First-principles data

(010) CaH$_{2}$PbO$_{2}$Br$_{2}$ surface [#8], d$_{slab}$ = 9.7 Å; DFT (r2SCAN); distance between the film's outermost nuclei: 8.695 Å; shortest distance between two atoms: 0.959 Å